DFT results

NEt3 adsorbed on amorphous SiO2 with 4.1 Si-CH3 per nm², not dissociated, surface concentration 0.69E14 cm-2; HSE06-D3//r2SCAN+rVV10 (remark: not checked against measurements; one small patch, and a learned potential made the glass); adsorption energy (negative if bound) -0.72 eV
H interstitial near Si3N4 on both polar faces of GaN, 5.4 Å into the GaN from interface 2, the N face, (000-1), of GaN against Si3N4, bonded to 1 Ga + 1 N at charge +1, bonded to 3 Ga at charge -1; TASK (remark: one site in one model; the H stays a proton, with its electrons on the stack's own atoms; the same calculation in HSE06 missed its lab check); effective correlation energy U (charge 0) -1.79 eV